Simulation summary

A Zn atom (with a share of the trapped electrons; neighbours O at 2.05, 2.07 and 2.09 Å; nearest metal Ga at 2.49 Å; 3.54 Å from the defect) at an O vacancy (charge 0; the missing O was bonded to 2 Ga and 1 Zn; nearest metals Ga at 2.3 Å, Zn at 2.7 Å, Ga at 3.1 Å, Ga at 3.2 Å and Zn at 3.5 Å) in amorphous InGaZnO4 was studied in r²SCAN ΔSCF (remark: not checked against measurements; a learned potential made the glass; includes a lasting rearrangement of the glass), where its core-level Zn 2p binding-energy shift (relative to its element's mean in the defect-free film) equals 0.10 eV.